Calculated properties

1T-HfS2 (space group P-3m1), Ga on Hf's site; r2SCAN+rVV10; closest gallium–sulfur distance, charge state +1 2.26 angstrom; Δr(Ga) from the lattice site, q = +1 0.88 angstrom; closest gallium–sulfur distance, charge state -1 2.48 angstrom; Δr(Ga) from the lattice site, q = -1 0.01 angstrom